Calculated properties

beta-silicon nitride, +1.2% uniaxial strain along [1-100] / HSE06@PBE / calculated Eg^dir: 5.975 eV [lab value: unstrained Si3N4 (γ, spinel, Fd-3m): band gap = 5.05 eV]
Ga3Al3P5As [P3m1, trigonal], +1% biaxial strain in the (0001) plane, other dimensions held / RPBE / calculated Eg^dir: 1.240 eV
Cd2GaTaP4 [Pmm2, orthorhombic], on the lattice of Cd2GaTaAs4 / PBE0 / calculated Eg^dir: 1.704 eV
Ge2Sc2Se5 [P-3m1] / DFT-HSE06 / calculated Eg^dir: 1.192 eV
Be2C [Fm-3m], +3% uniaxial strain along [110] / HSE06@PBE / calculated Eg^dir: 4.680 eV
H4AsF [P63mc, hexagonal] / HSE06@PBE / calculated Eg^dir: 5.962 eV
orthorhombic silicon diselenide, +3% biaxial strain in the (100) plane / GW (G0W0 from PBE) / calculated Eg^dir: 3.622 eV
GeSiO4 [P321], +2% biaxial strain in the (0001) plane / DFT-r2SCAN / calculated Eg^dir: 4.528 eV